{"compound": "O interstitial defect in amorphous InGaZnO4, cooling rate = 3 K/ps", "system": "at a site where it rests at charge 0 as a peroxide ion, with O bonded to Zn at 1.97 Å, Ga at 2.11 Å, In at 2.29 Å, and O bonded to Zn at 2.08 Å, Zn at 2.14 Å", "method": "hybrid DFT (HSE06)", "remark": "a learned potential made the glass; not checked against measurements, and a related check on crystals missed; a single hole may be bound too weakly; one site in one model", "transition level below conduction band (-1/-2) [eV]": 1.26, "transition level above valence band (-1/-2) [eV]": 1.33}